Calculated properties

Task: estimate the r²SCAN molecular dynamics result for the recoil ejection of W from the surface of (110) surface of tungsten, initially bare, with 1.2 oxygen atoms added per square nanometer (kick along the outward normal to the W atom, which has 10 W-W and 1 W-O bonds to the surface and lies 1.16 Å below the highest atom, 0.85 nm² cell at 0 K, one trajectory after a recoil of 11.45 eV).
Answer: rise of the W (at 159.25 fs) 3.53 Å, rise of the W (at 207.25 fs) 4.03 Å and rise of the W (at 261.25 fs) 4.51 Å

Q: What does RPBE on rescaled r²SCAN geometries give for a free-standing 2.94 nm thick (110) film of MoSi2 in I4/mmm (13 atomic layers, with 5.6 H atoms/nm² adsorbed in an ordered layer on the top face, 300 K, current along [1-1-1]) (remark: not checked against measurements)?
A: The ballistic conductance per width is 8.11 G₀/nm, the ballistic conductance per cross-sectional area is 0.212 ×10¹⁵ S/m², the ratio to the bulk's ballistic conductance per area is 1.46, the ratio to the bulk's conductivity (at the same constant relaxation time) is 1.00 and the ratio to the clean film's ballistic conductance (along the same crystal direction) is 0.953.

Task: estimate the ωB97M-V//ωB97X-D3(BJ) result for the gas-phase ligand exchange BH2CH3 + SiH4 → BH3 + SiH3CH3 (remark: not checked against measurements).
Answer: activation enthalpy at 298 K (from separated reactants, singlet path) 69.2 kJ/mol

Q: What does HSE06 on r²SCAN+rVV10 geometries give for Al-doped zinc-blende Zn0.67Mg0.33O (4.17% of cation sites) with 2.08% compensating cation vacancies (stress-free, one quasi-random Zn29Mg16Al2O48 cell) (remark: this method missed its lab check)?
A: The calculated band gap (counting any defect levels) is 2.82 eV.

Q: What does DD-PBE0 on HSE06 geometries give for Al on C's site next to O on C's site in C in Fd-3m (charge -2, spin 1/2, about C1 symmetry, nucleus: C with 4 C at 1.53 to 1.55 Å, 2.31 Å from the atom with the most spin)?
A: The isotropic ¹³C hyperfine coupling a is 56.7 MHz, the axial ¹³C hyperfine coupling b (A∥ = a + 2b) is 4.73 MHz and the net spin on the atom (in its Voronoi cell) is 0.045 electrons.

Q: What does HSE06 hybrid DFT give for the Sr_Zr defect in monoclinic ZrO2 (net spin 1 μB at charge -1 and 0 μB at charge -2) (remark: one charge is never the lowest (negative U); the host also self-traps holes; such energies were too low in their lab check)?
A: The vertical photoionization energy (hole release from charge -1) is 2.75 eV.

Task: estimate the DFT-LDA result for the 8-formula-unit perovskite BaZrO3 cell containing 2 Ga in place of Zr and 1 vacant O site (lowest arrangement found, stress-free, space group Amm2, pseudocubic axes a ≤ b ≤ c) (remark: the same calculation in r2SCAN+rVV10 missed its lab check).
Answer: soft-mode frequency along a 211 cm-1, soft-mode frequency along b 211 cm-1, soft-mode frequency along c 115 cm-1, soft-mode share of the ionic permittivity along a 0.21, soft-mode share of the ionic permittivity along b 0.21 and soft-mode share of the ionic permittivity along c 0.48

Task: estimate the r²SCAN+rVV10 on rescaled r²SCAN geometries result for the bound N–vacancy pair, with the vacancy on the Si site, in orthorhombic TiSi2 in Cmcm (the lowest of the inequivalent Si sites, N next to 3 Si and 2 Ti, including the vacancy's formation, N taken from N2 gas, removed Si referred to the pure element) (remark: not checked against measurements).
Answer: solution energy (without zero-point energy) 1.23 eV and solution energy (with zero-point energy from r2SCAN) 1.26 eV